## α-Al2O3 (space group R-3c), Ca on Al's site next to Hf on Al's site, charge -1, spin 1/2, about C3 symmetry, nucleus: Al with 6 O at 1.81 to 2.01 Å, 2.9 Å from the atom with the most spin, mean of 3 alike
PBEsol on HSE06 geometries results
remark: the isotropic part lacks core polarization
isotropic ²⁷Al HFCC: 19.6 MHz
axial part b of the aluminum-27 hyperfine interaction (A∥ = A_iso + 2b): 0.42 MHz

## wurtzite AlN, substitutional B on the Al site next to a N-site vacancy (B_Al–V_N), charge +2, spin 1/2, about Cs symmetry, nucleus: Al with 4 N at 1.88 to 1.98 Å, 3.09 Å from the atom with the most spin
DD-PBE0 on HSE06 geometries results
remark: the isotropic part lacks core polarization
isotropic ²⁷Al HFCC: 6.90 MHz
axial part b of the aluminum-27 hyperfine interaction (A∥ = A_iso + 2b): 0.35 MHz